With DFT (PBEsol), we obtain for a neutral Pt vacancy in WRu2Pt (P4/mmm, #123) (32-atom cell) an average DOS within approximately ±0.4 eV of the Fermi level of 0.662 states/eV per atom.
With optB88-vdW, we obtain for Y4Rh2Au (10-11) (R-3m, #166) (8.2 Å film) an average DOS within approximately ±0.2 eV of the Fermi level of 0.850 states/eV per atom.
Calculations on Hf5Bi4 (001) (I4/m, #87) (3.8 Å film) with PET-OMat-S (machine-learned potential) yield a surface energy γ of 1.04 J/m2.
With r²SCAN+D3(BJ)-ATM, we obtain for AgH3NBr (010) (P2_1/m, #11) (8.9 Å film) an E_vac − E_CBM of 2.53 eV.
With r²SCAN+rVV10, we obtain for Ru-site Se in Ca2Ru2O7 (I4_1/amd, #141) (1 in 8) an average DOS within approximately ±0.4 eV of the Fermi level of 0.577 states/eV per atom.
Calculations on ScNiZn4 (Pmma, #51) with DFT-LDA yield an average DOS within approximately ±0.4 eV of the Fermi level of 0.504 states/eV per atom.
Calculations on Ag3Al5 (110) (P4/mmm, #123) (8.1 Å film) with DFT (r2SCAN) (remark: doubtful) yield an average DOS within approximately ±0.2 eV of the Fermi level of 0.413 states/eV per atom.
With DFT (PBEsol), we obtain for the (110) surface of MnRhSb (F-43m) (10.6 Å film) a surface energy γ of 1.43 J/m2.
Calculations on YCo2Si2 (100) (I4/mmm, #139) (7.7 Å film) with HISS (remark: doubtful: it includes the strain energy of another functional's geometry) yield a surface energy γ of 2.64 J/m2.
Calculations on a neutral Mo vacancy in Ta3Mo (Immm, #71) (36-atom cell) with DFT (PBEsol) yield an average DOS within approximately ±0.4 eV of the Fermi level of 0.957 states/eV per atom.
Calculations on a neutral Pb vacancy (next to 1 Se and 5 Te) in Pb2CdSeTe2 (C2/m, #12) (36-atom cell, from the pure elements) with MS-PBEl (remark: doubtful: it includes the strain energy of another functional's geometry) yield a defect formation energy of 1.47 eV.
Calculations on Na2Li2PbSb2 (0001) (R-3m, #166) (8.4 Å film) with HISS+SOC yield an IP of 2.74 eV.
Calculations on In4GaPAs4 (Cm) with hybrid DFT (HSE06) yield a calculated max. energy gap near E_F of 0.694 eV and a calculated energy of the lowest unoccupied state relative to the highest occupied state of 0.694 eV.
Calculations on the (11-20) surface of TiNiAl2 (P3m1) (5.6 Å film) with hybrid DFT (HSE06) (remark: doubtful: it includes the strain energy of another functional's geometry) yield a surface energy γ of 1.51 J/m2.
With rev-vdW-DF2, we obtain for a neutral Ti-on-Au antisite in Ti3AuC (Cmcm) (30-atom cell, from the pure elements) (remark: doubtful: it includes the strain energy of another functional's geometry) a defect formation energy of 1.68 eV.
With r²SCAN+SOC, we obtain for a neutral Pt vacancy in NbRu2Pt (P4/mmm, #123) (32-atom cell) an average DOS within approximately ±0.4 eV of the Fermi level of 0.768 states/eV per atom.
Calculations on Ti-site Bi (site 2 of 3) in Ti2CrN3 (C2/m, #12) (25% Bi) with AM05 yield an average DOS within approximately ±0.4 eV of the Fermi level of 0.467 states/eV per atom, a spin polarisation in the vicinity of the Fermi level of 23.45 %, a total spin moment per cell of 4.809 μB and a largest local magnetic moment (spin contribution) of 2.363 μB.
Calculations on Pb-site Sn in pyrite-type PbO2 (Pa-3, #205) (1 in 16) with GAM yield a ΔE_sub of -2.25 eV.
With hybrid DFT (HSE06), we obtain for a neutral Cs vacancy in CsKS (P4/nmm) (24-atom cell) a total spin moment per cell of 1 μB and a largest local magnetic moment (spin contribution) of 0.159 μB.
With r²SCAN+SOC, we obtain for a neutral Zr vacancy in LaZr2Ir2 (I4/mmm, #139) (25-atom cell, from the pure elements) (remark: doubtful: it includes the strain energy of another functional's geometry) a defect formation energy of 3.44 eV.
Calculations on O-site P (site 1 of 3) in USeO5 (P2_1/m, #11) (1 in 20) with HSE06+D3(BJ) (remark: doubtful: it includes the strain energy of another functional's geometry) yield a ΔE_sub of 5.26 eV.
Calculations on a slab cut parallel to the (001) plane of Ca3InGa (about 8 Å thick ({110} on the underlying tetragonal axes), with Li for the outermost Ca) with hybrid DFT (HSE06) yield a work function of 3.61 eV.
With hybrid DFT (HSE06), we obtain for Fe-site Mn in SrRuFeO6 (P312, #149) (1 in 6) (remark: doubtful) a calculated max. energy gap near E_F of 0.784 eV, a calculated energy of the lowest unoccupied state relative to the highest occupied state of 0.000 eV, a total spin moment per cell of 2.996 μB and a largest local magnetic moment (spin contribution) of 2.930 μB.
Calculations on neutral H in an interstitial position in Rh3Ge2 (P-3m1, #164) (30-atom cell, Ge-rich) with optB88-vdW (remark: doubtful: it includes the strain energy of another functional's geometry) yield a defect formation energy of 0.60 eV.